First-principles data

Calculations on SnH3Cl (space group Cmc21) with PET-OMat-S+D3(BJ) (machine-learned potential) yield a volume of 17.6 Å³/atom. Calculations on wolframite nickel(II) tungstate with DFT-HSE06 yield an onset of strong absorption (10 per μm) of 4.515 eV, a reflectance at 589 nm of 16.41 %, a refractive index at 589 nm of 2.362, an extinction coefficient at 589 nm of 0.000, a refractive index at 193 nm of 2.311 and an extinction coefficient at 193 nm of 1.365. Calculations on VMnCo6 (space group P-6m2) with DFT-PBEsol yield a density of states within about 0.2 eV of the Fermi level of 1.256 states/eV per atom, a shear modulus (Hill average) of 154.7 GPa, a Young's modulus (Hill average) of 394.2 GPa, an elastic constant C11 of 515.0 GPa, an elastic constant C12 of 187.7 GPa and an elastic constant C13 of 159.3 GPa. With DFT-PBEsol, we obtain for Ba2GaNbO6 (space group P4/mmm) (-2.4% uniaxial deformation along [100], cell otherwise fixed) (remark: doubtful) a hole mass (harmonic mean over directions) of 1.437 m_e. Calculations on YRu2Cd3 (space group P6/mmm) (pressure: 15 GPa) with PBEsol+DMFT yield a largest lasting moment of a d shell in the paramagnet of 0.217 μB, a largest instantaneous moment of a d shell of 1.456 μB and a mass enhancement of the quasiparticles of 1.207. Calculations on Fe2Ni3Pd4 (space group C2/m) with PET-OMat-S (machine-learned potential) yield a lowest optical phonon at the zone centre (negative if imaginary) of 92.11 cm⁻¹. With BEEF-vdW, we obtain for Ca2Au2Ag3 (space group C2/m) a volume of 23.2 Å³/atom. With DFT-r2SCAN, we obtain for SnGePb10 (space group P3m1) a bulk modulus of 32 GPa.